Computed values

WF6 adsorbed on bare Si0.5Ge0.5(100), with buckled dimers (p(2×2)) (coverage 0.82 per nm², intact) was studied in r2SCAN+rVV10 (remark: this method missed its lab check; the gap nearly closes, so it's sensitive to the cell and method; one random arrangement of the alloy; at best metastable, as a reacted form is lower in r2SCAN+rVV10), where its adsorption energy (negative if bound) equals -1.03 eV.

Within r²SCAN, TaN (P-6m2) (WC-type structure, in shear on (0001) along [2-1-10], other stresses relaxed) (remark: past the first instability in r2SCAN) is found to have a strain energy (at 17.5% shear strain) of 231.6 meV/atom, a strain energy (at 21% shear strain) of 318.4 meV/atom, a strain energy (at 24.5% shear strain) of 410.0 meV/atom, a strain energy (at 28% shear strain) of 502.4 meV/atom and a strain energy (at 31.5% shear strain) of 589.0 meV/atom.

Within rev-vdW-DF2, Hf(N(CH3)2)2N adsorbed on Hf/N-terminated HfN(100) is found to have a net Bader charge on the adsorbate of -0.92 e, a work function change on adsorption (one adsorbate per 1.03 nm²) of 0.00 eV and a highest harmonic wavenumber of the adsorbate of 3024 cm-1.

Within HSE06 ΔSCF on r2SCAN geometries, C on O's site next to interstitial F in α-quartz SiO2 (P3221) (charge -1, atom: C with 1 F at 1.46 Å and 2 Si at 1.74 Å, part of the defect) (remark: such values missed their lab check) is found to have a core-level C 1s binding-energy shift (relative to C on Si's site at charge 0) of -10.23 eV.